First-principles data

Task: estimate the r²SCAN result for an In atom (bonded to 5 O; 3.05 Å from the defect) at interstitial H (charge +1; as a hydroxyl; nearest metals Ga at 2.5 Å, Zn at 2.5 Å, Zn at 2.7 Å, Ga at 2.8 Å and Ga at 3.0 Å) in glassy InGaZnO4 (remark: not checked against measurements; a learned potential made the glass; includes a lasting rearrangement of the glass; without the cell's charged background, about 0.2 eV higher per unit of positive charge; with the core hole its sign may differ).
Answer: In 1s binding energy shift without final-state effects, relative to the In average in the defect-free film -0.13 eV and initial-state chemical shift of the In 1s XPS binding energy from the same atom's defect-free value 0.02 eV